monoclinic Na₂LiBN₂ (C2/m) | r2SCAN | electron mass (along b) 0.42 m_e | electron mass (at 12° from c) 0.58 m_e | electron mass (at 12° from the normal to the bc plane) 0.60 m_e
α-Na2PtO3 (C2/c) | r2SCAN | mean Bader charge (Na) 0.87 e | mean Bader charge (Pt) 1.50 e | mean Bader charge (O) -1.08 e
MgPdCuGa (F-43m) | r2SCAN | bulk modulus 119 GPa
monoclinic PuNbO₄ (C2/c) | r²SCAN shifted to the HSE06 gap | refractive index at 589 nm (along b) 2.28 | refractive index at 589 nm (at 63° from c) 2.31 | refractive index at 589 nm (at 22° from a) 2.45